{"compound": "α-cristobalite SiO2(101) with 4.9 NH2 per nm²", "system": "band of the symmetric N-H stretch of NH2 bonded to Si (4 modes per cell) at the reacting site after the step N-H* + HfCl4 → N-HfCl3* + HCl, 1.6 nm² cell", "method": "HSE06-D3(BJ)", "remark": "not checked against measurements; one of several forms of this termination; the product may have lower forms", "IR intensity per cell with the field normal to the surface [km/mol]": 25}
{"compound": "gas-phase ligand-exchange reaction Si(CH3)4 + AlH3 → SiH(CH3)3 + AlH2(CH3)", "method": "transition-state theory with Eckart tunneling on r2SCAN-D4//ωB97X-D3(BJ)", "remark": "not checked against measurements", "common logarithm of the high-pressure limiting rate coefficient in cm³ molecule⁻¹ s⁻¹ at 100 °C": -24.3, "common logarithm of the high-pressure limiting rate coefficient in cm³ molecule⁻¹ s⁻¹ at 200 °C": -22.0, "common logarithm of the high-pressure limiting rate coefficient in cm³ molecule⁻¹ s⁻¹ at 300 °C": -20.5, "common logarithm of the high-pressure limiting rate coefficient in cm³ molecule⁻¹ s⁻¹ at 400 °C": -19.5}
{"compound": "amorphous InGaZnO4", "system": "Zn atom (bonded to 5 O; 3.45 Å from the defect) at interstitial H (charge +1; as a hydroxyl; nearest metals In at 2.4 Å, In at 2.7 Å, Zn at 2.8 Å, Ga at 2.8 Å and In at 2.9 Å)", "method": "LAK on r2SCAN geometries", "remark": "such values missed their lab check; a learned potential made the glass; the sign means little, as η is near 1", "⁶⁷Zn quadrupolar coupling constant C_Q [MHz]": -11.5}
{"compound": "clean (0001) surface of ruthenium", "system": "reaction [C4H9S]* + SiH3(NiPr2) → NiPr2* + [C4H9S]SiH3 (SiH3(NiPr2) = (diisopropylamino)silane) at a full inhibitor layer of butanethiol (bound by BuSH → C4H9S* + ½ H2; 5.7 per nm²), in-plane cell area 1.57 nm²", "method": "r2SCAN+rVV10", "remark": "not checked against measurements; from a constrained structure, not a true saddle", "E_TS − E(separated reactants) [eV]": 5.95, "E_a from the adsorbed state [eV]": 6.36}
{"compound": "non-crystalline Si3N4 with 4.3 surface NH2 and 4.3 surface NH per square nanometer", "system": "reaction N-[C4H8O]* + Ru(EtCp)2 → N-Ru(EtCp)* + [C4H8O]EtCp* (Ru(EtCp)2 = bis(ethylcyclopentadienyl)ruthenium) at a full inhibitor layer of butanal (bound by butanal → C4H8O*; 0.9 per nm²), surface cell area 1.16 nm², p = 10 Pa", "method": "transition-state theory on rev-vdW-DF2//r2SCAN+rVV10", "remark": "not checked against measurements; a structure isn't fully relaxed; from a constrained structure, not a true saddle; its edge-sharing tetrahedra may be unusually reactive; one patch of a glass that a learned potential made; the slab has a lower form; with estimated vibrations", "base-10 logarithm of the unimolecular rate constant from the adsorbed state in s⁻¹ at 250 °C": -40.8}
{"compound": "clean C54-TiSi2(001)", "system": "Pt atom (in C3H9Pt; bonded to 3 C, and to 2 Si and Ti of the surface) of reacted Pt(MeCp)Me3 (split into C3H9Pt (on Si and Ti) and C6H7 (on Ti)), coverage 0.64 × 10¹⁴ cm⁻²", "method": "r2SCAN on r2SCAN+rVV10 geometries", "remark": "the thin slab distorts; the surface is metastable, as it has a lower form; other products may be lower", "Bader charge on Pt in the ground state [e]": -0.48, "Bader charge on Pt in the core-hole state, including the charge of the hole [e]": -0.37, "gain in QTAIM electron population of the adsorbate due to the core hole (exaggerates the charge transfer)": 0.76}
{"compound": "bare Si(100), with buckled dimers (p(2×2))", "system": "Si atom (in H8NSi3; bonded to 3 H and N; Si-N 1.70 Å) of reacted trisilylamine (split into H8NSi3 (on Si) and H (on Si)), coverage 0.85 per nm²", "method": "HSE06 ΔSCF on r2SCAN+rVV10 geometries", "remark": "its lab check passed, but had no case like this; other products may be lower", "Si 2p3/2 core-level binding energy (CLBE, from the surface's pre-adsorption vacuum level, aligned to one measured peak) [eV]": 106.69, "silicon 2p3/2 core-electron binding energy shift (ΔCEBE) from the same level in the substrate [eV]": 2.40}
{"compound": "elementary step CH3CO* + * → CH3* + CO* on Mo(321)", "method": "rev-vdW-DF2", "d_TS(C–C) of the breaking bond [Å]": 2.04, "imaginary frequency of the transition state (magnitude, rigid slab) [cm-1]": 354, "net charge on the adsorbate at the saddle point (Bader partitioning) [e]": -0.88, "ZPVE correction to the forward barrier height [eV]": -0.07}
{"compound": "CoSi", "space_group": "P213", "system": "free-standing (100) nanofilm (thickness 0.66 nm), 12-atomic-layer slab, both surfaces Co/Si-terminated and cut 0.87 Å above the next Co/Si layer, ordered F adlayer on the top surface at 5.2 atoms/nm²", "method": "r2SCAN", "remark": "not checked against measurements; magnetic here, unlike the bulk, perhaps spuriously", "adsorption energy per F atom relative to ½ F2 (negative = bound, no ZPE) [eV]": -3.87}
{"compound": "decomposition step of surface-bound cyclic C(CH2CH3)CH2CH2CH2CH2 to cyclic C(CH2CH3)CH2CH2CH2CH plus adsorbed H on Ni(111)", "method": "rev-vdW-DF2", "remark": "not checked against measurements", "surface reaction energy ΔE, each adsorbate in its own cell [eV]": -0.63}
{"compound": "C14 Ir2Mg", "system": "geometry optimized at the r²SCAN level", "method": "r2SCAN + SOC + Boltzmann transport with a constant mean free path", "remark": "the same calculation in r2SCAN missed its lab check", "initial slope dρ_H/dB of the ordinary Hall resistivity for B ∥ a at 295 K (negative if electron-like) [×10⁻¹⁰ m³/C]": 0.087, "ordinary weak-field Hall coefficient at 295 K with the field along the c axis (negative for electron-like carriers) [×10⁻¹⁰ m³/C]": 4.13, "directionally averaged low-field Hall coefficient R_0 at T = 295 K [×10⁻¹⁰ m³/C]": 1.43}
{"compound": "3C-CSi", "system": "point defect P_{C}, [defect] = 1×10²⁰ cm⁻³, q = +1, ignoring scattering from mobile carriers", "method": "PBEsol (partly with r2SCAN force constants) + T-matrix and Boltzmann transport", "remark": "the same calculation in r2SCAN missed its lab check on dopants that give free carriers; the defect's scattering is probably a little low; may not be converged in the phonon mesh", "LTC at 300 K with a 20 nm boundary MFP [W/(m K)]": 31.0, "LTC at 300 K with a 100 nm boundary MFP [W/(m K)]": 73.9, "LTC at 300 K with a 1000 nm boundary MFP [W/(m K)]": 152}